Crystal, Space group, Method, Density of states within about 0.4 eV of the Fermi level [states/eV per atom]
Ga₄PSb₃, P4̄3m, DFT (PBE), 0.033